[G0W0@r2SCAN, with spin-orbit coupling where it matters, at 300 K] monoclinic AgCdInS3 (Cm): density-of-states mass of the holes by G0W0 = 2.63 mₑ
[DFT-r2SCAN] γ-MoC (P-6m2): resistivity at 300 K of a square wire 8 nm wide in r2SCAN, with any correction for spin-orbit coupling = 22.3 μΩ cm, Drude lifetime of the electrons at 300 K in r2SCAN, with any correction for spin-orbit coupling = 33.4 fs, phonon-limited resistivity at 77 K by Ziman's formula in r2SCAN, with any correction for spin-orbit coupling = 0.33 μΩ cm, plasma energy in r2SCAN, with any correction for spin-orbit coupling = 4.17 eV, rise of the phonon-limited resistivity with temperature at 300 K in r2SCAN, with any correction for spin-orbit coupling = 0.543 % per K, ratio of the highest to the lowest resistivity by direction in r2SCAN, with any correction for spin-orbit coupling = 1.30